According to optB88-vdW, a 2D sheet of NbWMoSe₆ (Cm, #8) (2 layers) has a calculated E_g of 0.00 eV.
According to HSE, a (0001) film of Ag4Cu (about 11 Å thick ({111} on the underlying cubic axes), with Au for the outermost Ag) (remark: doubtful) has an E_vac − E_F of 5.00 eV.
At the HSE level, V_{Sc}⁰ (8-fold site) in Sc₄AgCu₂Al (R3̄m, #166) (32-atom cell) shows a mean density of states in a window of roughly ±0.4 eV centred on E_F of 0.546 states/eV per atom.
At the GGA-PBEsol level, Ag₃Sn (P6₃/mmc, #194) shows an E_f of -0.05 eV/atom. In the lab, Ag3Sn (ε, Pmmn) shows a formation enthalpy of -16.7 kJ/mol (298 K, nominal composition Ag0.744Sn0.256, tin solution calorimetry).
According to r²SCAN+SOC, Au₄AgCu₂ (Pbam, #55) has a mean density of states in a window of roughly ±0.4 eV centred on E_F of 0.306 states/eV per atom.
According to r²SCAN, VMn₂Co (Fm3̄m, #225) (remark: doubtful) has an E_f of -0.21 eV/atom.
According to r²SCAN+SOC, VW3N4 (Imm2) has an E_f of -0.49 eV/atom.
According to GGA-PBEsol, a neutral Cd interstitial in MgCd2SeTe2 (C2) (24-atom cell, from the pure elements) (remark: doubtful) has a ΔE_f of 1.17 eV.
According to HSE, As_{Sb} in Nb₅Ge₂Sb (Fmmm, #69) (1 in 4) has a mean density of states in a window of roughly ±0.4 eV centred on E_F of 0.440 states/eV per atom.
At the HSE12s level, RbNbCl₆ (R3̄m, #166) shows a calculated minimum direct energy gap of 3.510 eV.
At the r²SCAN level, IrRhPd(0001) (P3̄m1, #164) (13.3 Å film) shows a mean density of states in a window of roughly ±0.2 eV centred on E_F of 1.256 states/eV per atom.
At the GGA-PBEsol level, FeCo2NiPd (P-1) shows a magnetic moment per atom of 1.38 μ_B/atom.